First-principles data

DFT-r2SCAN predicts that vacancy-assisted Pd migration in Hf1 N1 [Fm-3m] (on Hf's site, paired with a vacancy of Hf) has a Bader charge of Pd (at the transition state) of -0.06 e, a magnetic moment of Pd (at the transition state) of 0 μB, a relaxation volume (at the transition state) of 5.7 Å³, a shortest Pd-N distance (at the transition state) of 2.14 Å and a shortest Pd-Hf distance (at the transition state) of 2.70 Å.